{"formula": "hexagonal CaPd2Sn", "sg": "P63/mmc", "case": "Pb-for-Sn substitution, 1 in 8", "xc": "vdW-DF-cx", "remark": "doubtful: it includes the strain energy of another functional's geometry", "substitution energy [eV]": 0.8}
{"formula": "monoclinic Y4SnPTe2", "sg": "P2/m", "case": "Se-for-Te substitution (site 1 of 2), 1 in 8", "xc": "r2SCAN+SOC", "remark": "doubtful: it includes the strain energy of another functional's geometry", "substitution energy [eV]": -0.5}
{"formula": "monoclinic ScAl2N3", "sg": "Cm", "case": "Y-for-Sc substitution (site 2 of 2), 1 in 6", "xc": "SevenNet-0 (machine-learned potential)", "substitution energy [eV]": 1.2}
{"formula": "trigonal Mg2SiO4", "sg": "P-3m1", "case": "Mo-for-Si substitution, 1 in 6", "xc": "PBEsol", "substitution energy [eV]": 5.2}
{"formula": "Mo2SeTe3", "sg": "P1", "case": "P substituting for Se (site 1 of 2), 1 in 4", "xc": "rVV10", "substitution energy [eV]": 0.9}
{"formula": "cubic BaSnO3", "sg": "Pm-3m", "case": "Se substituting for Sn, 1 in 8", "xc": "r2SCAN", "substitution energy [eV]": 4.4}
{"formula": "MgLaCuGa2", "sg": "I-4m2", "case": "Cd substituting for Mg, 1 in 5", "xc": "PBEsol", "substitution energy [eV]": -0.1}
{"formula": "orthorhombic ordered ScSe0.25S0.75", "sg": "Cmmm", "case": "Br-for-S substitution (site 1 of 2), 1 in 12", "xc": "HSE06", "substitution energy [eV]": 3.2}
{"formula": "orthorhombic Ga2AlSb3", "sg": "Pmm2", "case": "Cd-for-Ga substitution (site 2 of 3), 1 in 8", "xc": "HSE06", "substitution energy [eV]": 0.9}
{"formula": "rhombohedral Sc2AsS", "sg": "R-3m", "case": "Mo-for-Sc substitution, 1 in 14", "xc": "HSE06", "substitution energy [eV]": 3.8}
{"formula": "tetragonal Sc5FeZn4", "sg": "P4/mmm", "case": "Cd-for-Zn substitution (next to 8 Sc and 6 Zn), 1 in 16", "xc": "PBEsol", "substitution energy [eV]": 0.3}
{"formula": "orthorhombic Sr2AuZn4Sn3", "sg": "C222", "case": "Cd-for-Zn substitution (site 2 of 3), 1 in 12", "xc": "PBEsol", "substitution energy [eV]": 0.1}
{"formula": "orthorhombic ordered In0.75Ga0.25As0.5Sb0.5", "sg": "Amm2", "case": "Cd-for-In substitution (site 2 of 2), 1 in 12", "xc": "PET-OMAD-S (machine-learned potential)", "substitution energy [eV]": 0.5}
{"formula": "AgCoF4", "sg": "P2/m", "case": "Rh substituting for Co, 1 in 4", "xc": "HSE06", "remark": "doubtful: it includes the strain energy of another functional's geometry", "substitution energy [eV]": 2.0}
{"formula": "rhombohedral LaY3O6", "sg": "R3", "case": "Hf-for-La substitution, 1 in 4", "xc": "MACE-MPA-0 (machine-learned potential)", "substitution energy [eV]": 0.0}
{"formula": "CoAgCu5", "sg": "P1", "case": "Pd substituting for Cu (next to 1 Ag, 1 Co and 10 Cu), 1 in 20", "xc": "r2SCAN", "substitution energy [eV]": -0.4}
{"formula": "FeMnAl2", "sg": "P4/mmm", "case": "Zn substituting for Fe, 1 in 8", "xc": "GAM", "remark": "doubtful: it includes the strain energy of another functional's geometry", "substitution energy [eV]": -0.6}
{"formula": "D024 ZrPt3", "sg": "P63/mmc", "case": "Y-for-Zr substitution (site 2 of 2), 1 in 8", "xc": "r2SCAN+D3(BJ)-ATM", "substitution energy [eV]": 0.0}
{"formula": "4Hb-TaS2", "case": "Ca-for-Ta substitution (site 1 of 2), 1 in 12", "xc": "rVV10", "substitution energy [eV]": -0.1}
{"formula": "β′-MoO3", "sg": "P21/c", "case": "Cu substituting for Mo (site 2 of 2), 1 in 8", "xc": "r2SCAN", "substitution energy [eV]": 10.9}
{"formula": "monoclinic Ca5In2", "sg": "C2/c", "case": "Zn-for-In substitution, 1 in 8", "xc": "vdW-DF3-opt1", "remark": "doubtful: it includes the strain energy of another functional's geometry", "substitution energy [eV]": 1.0}
{"formula": "trigonal Ta3W2Mo2P7", "sg": "P3m1", "case": "Ti-for-W substitution (site 1 of 2), 1 in 6", "xc": "r2SCAN", "substitution energy [eV]": -1.8}
{"formula": "tetragonal Ti2CrIr", "sg": "P4/mmm", "case": "Ag-for-Ir substitution, 1 in 8", "xc": "PBEsol", "substitution energy [eV]": 2.9}
{"formula": "L10 AuCu", "case": "Ga-for-Cu substitution, 1 in 16", "xc": "PET-OMAD-S (machine-learned potential)", "remark": "doubtful: it relaxed to a cell whose proportions differ from the given one's by over 8%", "substitution energy [eV]": -0.3}